Simulation summary

Within HSE06 on r²SCAN geometries, a Zn atom (neighbours O at 1.89, 1.89, 2.15 and 2.32 Å; nearest metal Ga at 2.79 Å; 4.29 Å from the defect) at an O vacancy (charge +1; the missing O was bonded to 1 In and 2 Ga; nearest metals Ga at 1.7 Å, Ga at 2.2 Å, In at 2.5 Å, Ga at 3.1 Å and Ga at 3.4 Å) in amorphous multicomponent oxide with In, Ga and Zn cations in a mole ratio of 1:4:1 (remark: a learned potential made the glass; this form is never the stable one in HSE06) is found to have a s contribution to the local spin moment in the PAW sphere of 0.003 electrons, a p component of the local spin magnetization in the PAW sphere of 0.001 electrons and a d-orbital spin population in the atom's PAW sphere of 0.001 electrons.
An O atom (neighbours Zn at 1.99 Å (which has 4 O), Zn at 2.01 Å (4 O), Zn at 2.02 Å (4 O), In at 2.05 Å (5 O); 2.55 Å from the defect) at an O vacancy (charge +1; the missing O was bonded to 2 In and 1 Zn; nearest metals Zn at 1.7 Å, In at 2.1 Å, In at 2.1 Å, Zn at 2.9 Å and Zn at 3.2 Å) in amorphous In-Zn oxide (In:Zn = 1:2) was studied in LAK on r²SCAN geometries (remark: a learned potential made the glass; this form is never the stable one in HSE06), where its s contribution to the local spin moment in the PAW sphere equals 0.003 electrons and its p component of the local spin magnetization in the PAW sphere equals 0.049 electrons.
Within HSE06 on r²SCAN geometries, an H atom (neighbours Zn at 1.77 Å (which has 4 O); nearest O at 2.46 and 2.54 Å) with the most spin in its sphere at interstitial H (charge 0; as H on metal; nearest metals Zn at 1.8 Å, Ga at 2.4 Å, Ga at 2.6 Å, Ga at 3.1 Å and Ga at 3.3 Å) in amorphous In-Ga-Zn oxide (In:Ga:Zn = 1:3:2) (remark: a learned potential made the glass; this form is never the stable one in HSE06) is found to have a s contribution to the local spin moment in the PAW sphere of 0.303 electrons.
Within LAK on r²SCAN geometries, an O atom (neighbours In at 2.14 Å (which has 5 O), Zn at 2.16 Å (4 O), In at 2.23 Å (5 O), In at 2.28 Å (5 O); 2.33 Å from the defect) at interstitial H (charge 0; as H on metal; nearest metals Zn at 1.7 Å, In at 2.6 Å, In at 2.8 Å, In at 3.0 Å and Ga at 3.2 Å) in low-density a-InGaZnO₄ (ρ = 4.75 g/cm³) (remark: a learned potential made the glass; the structure isn't a minimum in HSE06; this form is never the stable one in HSE06) is found to have a s contribution to the local spin moment in the PAW sphere of 0.004 electrons and a p component of the local spin magnetization in the PAW sphere of 0.081 electrons.